DFT results

According to DFT-PBEsol, PbSnSeTe (R3m) (biaxial ε$_{∥}$ = -2.4%, (0001) plane) has a relative change in the (0001) interplanar spacing of 2.589 %.
According to PBE+D3(BJ), InTe (P63/mmc) (-3.6% biaxial strain in the (0001) plane) has a relative change in the (0001) interplanar spacing of 2.044 %.
At the DFT-PBEsol level, CoPtCu (P3m1) (biaxial ε$_{∥}$ = -0.8%, (0001) plane) shows a relative change in the (0001) interplanar spacing of 0.622 %.
According to DFT-PBEsol, MgSiPAs (R3m) (biaxial ε$_{∥}$ = -3%, (0001) plane) has a relative change in the (0001) interplanar spacing of 1.804 %.
According to DFT-PBE, KZnP (P6$_{3}$/mmc) (biaxial ε$_{∥}$ = -1%, (0001) plane) has a relative change in the (0001) interplanar spacing of 0.461 %.
At the DFT-PBEsol level, tantalum digermanide (TaGe$_{2}$) (P6$_{2}$22) (biaxial ε$_{∥}$ = +0.75%, (0001) plane) shows a relative change in the (0001) interplanar spacing of -0.249 %.
According to DFT-PBEsol, Fe$_{4}$Co (R$\bar{3}$m) (biaxial ε$_{∥}$ = -2.4%, (0001) plane) (remark: doubtful) has a relative change in the (0001) interplanar spacing of 1.070 %.
According to PBE+D3(BJ), SnSSe (P63mc) (+1.5% biaxial strain in the (0001) plane) has a relative change in the (0001) interplanar spacing of -1.236 %.
At the DFT-PBEsol level, MgNiTi$_{2}$O$_{6}$ (R3) (biaxial ε$_{∥}$ = +1%, (0001) plane) shows a relative change in the (0001) interplanar spacing of -0.830 %.
According to DFT-PBEsol, LaIr$_{3}$ (R$\bar{3}$m) (biaxial ε$_{∥}$ = -1.6%, (0001) plane) has a relative change in the (0001) interplanar spacing of 1.198 %.
At the DFT-PBEsol level, hafnium silicate (HfSiO$_{4}$) (P$\bar{6}$m2) (biaxial ε$_{∥}$ = -1.5%, (0001) plane) shows a relative change in the (0001) interplanar spacing of 1.816 %.
At the PBE+D3(BJ) level, In$_{2}$Ga$_{2}$SSe$_{3}$ (P3m1) (biaxial ε$_{∥}$ = +1%, (0001) plane) shows a relative change in the (0001) interplanar spacing of -0.703 %.
At the DFT-PBE level, Ti$_{3}$Nb$_{2}$C$_{2}$N$_{3}$ (R3m) (biaxial ε$_{∥}$ = +0.75%, (0001) plane) shows a relative change in the (0001) interplanar spacing of -0.573 %.
According to PBE+D3(BJ), W$_{3}$MoS$_{8}$ (P$\bar{6}$m2) (biaxial ε$_{∥}$ = +2.25%, (0001) plane) has a relative change in the (0001) interplanar spacing of -0.720 %.
At the DFT-PBEsol level, MnN (P63mc) (+1% biaxial strain in the (0001) plane) shows a relative change in the (0001) interplanar spacing of -1.095 %.
At the DFT-PBEsol level, InGaAlP3 (P3m1) (+2% biaxial strain in the (0001) plane) shows a relative change in the (0001) interplanar spacing of -1.063 %.